Simulation summary

Ga(iPr)3 adsorbed on α-cristobalite SiO2(101) with 4.9 single silanols per nm², coverage 0.61 per nm², intact
functional: r²SCAN+rVV10
deformation energy of the surface: 0.14 eV
deformation energy of the adsorbate: 0.10 eV
interaction energy of the deformed adsorbate and surface: -1.31 eV
nonlocal dispersion term of the adsorption energy: -0.49 eV

atomic O adsorbed on β-Si3N4(10-10) with 4.5 NH2 and 4.5 NH per nm², 0.76/nm² coverage
functional: r²SCAN+rVV10
remark: at best metastable, as a reacted form is lower in r2SCAN+rVV10; a bond of the surface opens
deformation energy of the surface: 2.66 eV
interaction energy of the deformed adsorbate and surface: -5.51 eV
nonlocal dispersion term of the adsorption energy: -0.09 eV
zero-point energy change on adsorption: 0.10 eV
highest harmonic wavenumber of the adsorbate: 952 cm-1

AlCl3 adsorbed on Si(100)-(2×1) with one OH and one H per dimer, all OH on the same side of the row, 0.85 intact molecules per nm²
functional: r²SCAN+rVV10
deformation energy of the surface: 0.35 eV
deformation energy of the adsorbate: 0.47 eV
interaction energy of the deformed adsorbate and surface: -2.82 eV
nonlocal dispersion term of the adsorption energy: -0.32 eV
zero-point energy change on adsorption: 0.03 eV
highest harmonic wavenumber of the adsorbate: 571 cm-1

WF6 adsorbate on non-crystalline Al2O3 with an areal density of 7.2 OH groups per nm², 0.90 intact molecules per nm²
functional: r²SCAN+rVV10
remark: one small patch, and a learned potential made the glass; the surface is metastable, as it has a lower form; a bond of the surface opens
deformation energy of the surface: 0.30 eV
deformation energy of the adsorbate: 1.37 eV
interaction energy of the deformed adsorbate and surface: -3.10 eV
nonlocal dispersion term of the adsorption energy: -0.41 eV

iPrOH adsorbed on a free monolayer of MoS2, with one top S in 16 missing, coverage 0.72 per nm², intact
functional: r²SCAN+rVV10
deformation energy of the surface: 0.00 eV
deformation energy of the adsorbate: 0.00 eV
interaction energy of the deformed adsorbate and surface: -0.42 eV
nonlocal dispersion term of the adsorption energy: -0.27 eV

AlMeCl2 adsorbed on hydroxylated monoclinic HfO2(-111), with 2.3 terminal OH and 2.3 bridging OH per nm², 0.76 intact molecules per nm²
functional: r²SCAN+rVV10
remark: a bond of the surface opens
deformation energy of the surface: 2.22 eV
deformation energy of the adsorbate: 2.46 eV
interaction energy of the deformed adsorbate and surface: -7.90 eV
nonlocal dispersion term of the adsorption energy: -0.45 eV

WCl5 adsorbed on Si0.5Ge0.5(100)-(2×1), with one H on each dimer atom, coverage 0.82 per nm², intact
functional: r²SCAN+rVV10
remark: one random arrangement of the alloy
deformation energy of the surface: 0.17 eV
deformation energy of the adsorbate: 0.33 eV
interaction energy of the deformed adsorbate and surface: -1.38 eV
nonlocal dispersion term of the adsorption energy: -0.48 eV
zero-point energy change on adsorption: 0.02 eV
highest harmonic wavenumber of the adsorbate: 387 cm-1

atomic Cl adsorbed on TiN(111), with a full layer of NH in the places of the next N, 1.08/nm² coverage
functional: r²SCAN+rVV10
remark: an idealized termination
deformation energy of the surface: 0.28 eV
interaction energy of the deformed adsorbate and surface: -3.28 eV
nonlocal dispersion term of the adsorption energy: -0.11 eV
zero-point energy change on adsorption: 0.02 eV
highest harmonic wavenumber of the adsorbate: 175 cm-1